First-principles data

We ran r2SCAN on Ru on Al's site in α-AlF3 (space group R-3c) and found that its d$_{NN}$(Ru–F) at q = +2 is 1.87 Å, its Ru displacement from the ideal lattice site, charge state +2 is 0.00 Å, its d$_{NN}$(Ru–F) at q = +1 is 1.91 Å, its Ru displacement from the ideal lattice site, charge state +1 is 0.00 Å, its d$_{NN}$(Ru–F) at q = 0 is 1.98 Å and its Ru displacement from the ideal lattice site, charge state 0 is 0.00 Å.

We ran r²SCAN on r²SCAN+rVV10 geometries on reacted PhSH (split into C6H5S (on Zr) and H (on O)) on hydroxylated monoclinic ZrO2(-111), with 4.5 bridging OH per nm² (coverage 0.75 per nm²) (remark: other products may be lower) and found that its vacuum-level shift upon adsorption (vs. the adsorbate-free surface) is 0.28 eV.

We ran transition-state theory on r²SCAN+rVV10 on the reaction Si2H6(g) → Si2H5* + H* (dissociative adsorption; Si2H5 goes to the Ge atom and H to the Si atom) at neighbouring atoms of two dimers in one row (bare Si and bare Ge) on 2×1-reconstructed clean Si(001) (2.36 nm² simulation cell) (remark: this method missed its lab check on barriers; a state with two lone dangling bonds may have a lower, spin-polarized form) and found that its log10(rate/s⁻¹) per free site from the gas at 1 Torr, 400 °C is 2.8, its log10(rate/s⁻¹) per free site from the gas at 1 Torr, 600 °C is 2.6, its log10(rate/s⁻¹) per free site from the gas at 1 Torr, 800 °C is 2.6, its log10(rate/s⁻¹) per free site from the gas at 1 Torr, 1000 °C is 2.5, its log k (base 10, s⁻¹) referenced to the adsorbed state, T = 400 °C is 9.3 and its log k (base 10, s⁻¹) referenced to the adsorbed state, T = 600 °C is 10.0.

When the gas-phase dissociative ionization e⁻ + MoCp(CO)2 → Mo(CO)2⁺ + Cp + 2 e⁻ is calculated with PBE0-D3(BJ)//ωB97X-D3(BJ) (remark: not checked against measurements), the thermodynamic threshold (T = 0 K) is 11.39 eV.